Calculated properties

[r2SCAN] phosphorus replacing silicon at site 1 (surrounded by 1 Ge and 3 Si) in atomic layer 3 of sample 3 of an amorphous Ti0.33(Si,Ge)0.67 contact on Si0.5Ge0.5: dopant-induced volume change = -3.08 Å^3, energy retained once the dopant has been removed = 0.00088 eV, abs(ΔV) remaining after removal of the dopant = 0.13 Å^3
[PET-MAD (a learned potential)] O hopping along O-Si⁴⁺-O at a Si(110)/SiO2 interface, model G (around 18: Si-O-Si 137° and 153°) at -0.1% strain: energy difference for the hop (final minus initial) = 0.552 eV, activation barrier Ea for the diffusion jump = 0.848 eV
[PET-MAD (a learned potential)] C hopping along O-Si⁴⁺-O at a Si(110)/SiO2 interface, model A (around 8: Si-O-Si 129° and 153°): defect formation energy relative to the atom in c-Si = 4.44 eV, energy difference for the hop (final minus initial) = -0.172 eV
[PET-MAD (a learned potential)] a Σ19(331) grain boundary in Cu with O in hole 1 and O in hole 2: energy of segregation per defect = -0.94 eV, grain boundary formation energy = -1.25 J m⁻², GB excess volume = 1.24 Å
[PET-MAD (a learned potential)] B hopping along Ge(for Si²⁺)-N(for O)-C(for Si⁴⁺) at a Si(001)/SiO2 interface, model A (across 21: Si-O-Si 148°): energy difference for the hop (final minus initial) = -0.505 eV, activation barrier Ea for the diffusion jump = 0.851 eV
[LDA (SIESTA, on a learned potential's structure, single-ζ)] Σ = 9 (221) CSL boundary in molybdenum with S inserted at interstitial position 1 and a second S in place of the tightly packed Mo atom: specific GB resistivity γ = 1.164 fΩ m²
[PET-MAD (a learned potential)] Si hopping along Si³⁺-C(for Si³⁺)-O at a Si(001)/SiO2 interface, model B (entry 1: Si-Si 2.26 Å, Si-O-Si 123°) at -3.0% strain: defect formation energy relative to the atom in c-Si = 4.53 eV, energy difference for the hop (final minus initial) = -2.67 eV
[PET-MAD (a learned potential)] a Σ13(134) grain boundary in Mo with C in hole 1 and O in hole 3: energy of segregation per defect = -1.77 eV, grain boundary formation energy = -0.491 J m⁻², GB excess volume = 0.484 Å
[OrbMol (a learned potential, on PBE0 structures)] formation of H3Si–B(OH)–GeH3 from B(OH) and H3Si–GeH3 by insertion: energy of the insertion transition state relative to the free reactants = 64.26 kJ/mol, overall reaction energy = -164.84 kJ/mol, singlet–triplet gap of the inserting species = 276.15 kJ/mol
[OrbMol (a learned potential, on PBE0 structures)] the insertion of AlI into H3Ge-NHSiH3: binding energy (BE) of the intermediate complex = 41.87 kJ/mol, energy of the insertion transition state relative to the free reactants = 42.59 kJ/mol, overall reaction energy = -172.62 kJ/mol
[a tunnelling model on HSE06 + spin-orbit coupling] P-on-Si defect in atomic layer 5 (site 1, next to 4 Si atoms) of the Si/amorphous Ti0.50Si0.50 junction, sample 17: log10 of the specific contact resistivity in Ω·cm² = -9.52
[the mean of r2SCAN and BEEF-vdW] atomic oxygen on the Pt monolayer supported on Ir(111): O chemisorption energy at 1/4 ML = -0.636 eV, incremental adsorption energy of O from 1/4 to 1/2 ML coverage = -0.0829 eV, adsorption energy of oxygen on increasing the coverage from 1/2 to 1 ML = 1.02 eV, ΔΦ at 1/4 ML = 0.40 eV, ν(O–surface) at 1/4 ML coverage = 452 cm-1, swap energy of the two topmost layers of the oxygen-covered surface = -0.071 eV/atom
[r2SCAN (VASP, relaxed)] S for Ge in plane 2 (site 3, with 1 Ti, 3 Ge and 1 Si as neighbours) at a contact of amorphous Ti0.50(Si,Ge)0.50 on Si0.5Ge0.5, wide sample 5: segregation energy ΔE_seg vs. bulk = -1.37 eV, ΔSBH for electrons = -0.185 eV, dopant-induced volume change = -4.07 Å^3
[r2SCAN] Ga for Si in plane 3 (site 1, with 4 Si as neighbours) at a contact of amorphous Zr0.50Si0.50 on Si, sample 3: dopant-induced volume change = -0.272 Å^3, energy retained once the dopant has been removed = 3e-05 eV, abs(ΔV) remaining after removal of the dopant = 0.039 Å^3
[CCSD(T) at the basis limit] the insertion of AlH into H3Si-NH2: binding energy (BE) of the intermediate complex = 36.23 kJ/mol, energy of the insertion transition state relative to the free reactants = 28.93 kJ/mol, overall reaction energy = -169.51 kJ/mol
[PET-MAD (a learned potential)] Be transfer between bridging O atoms on the same Si⁴⁺ (Si–O–Si angles 155° and 158°) around site 120 in a-SiO2 model A: defect formation energy relative to the atom in c-Si = 0.287 eV, energy difference for the hop (final minus initial) = 1.72 eV